Computed values

We ran DFT-PBE on GeSnO3 (space group Amm2) and found that its electron effective mass is 0.36 m₀.

When TiHfSrBaO₆ (space group Pmmm) ((100) in-plane biaxial strain of -2%) is calculated with DFT-r2SCAN, the electron effective mass is 0.67 m₀.

We ran DFT-PBE on Cs2SnF6 (space group P-3m1) and found that its electron effective mass is 0.66 m₀.

When copper gallium disulfide (space group P6₃/mmc) is calculated with DFT (LDA), the electron effective mass is 0.29 m₀. As measured, CuGaS2 (I-42d) has an electron mass of 0.13 m_e (phase-shift-difference).

We ran PBE+D3(BJ) on Ga₃InSe₂S₂ (space group P3m1) ((101̄0) in-plane biaxial strain of +1.2%) and found that its electron effective mass is 0.15 m₀.

We ran PW91 on SnZn₂SiO₆ (space group R3) ((0001) in-plane biaxial strain of +1.2%) and found that its electron effective mass is 0.25 m₀.

When ordered Na₀.₇₅Li₀.₂₅S (space group P3̄m1) ((0001) in-plane biaxial strain of -1.2%) is calculated with DFT (LDA), the electron effective mass is 0.54 m₀.

When a sheet of GaSBr (fixed CrSBr cell) is calculated with DFT-PBE, the electron effective mass is 0.63 m₀.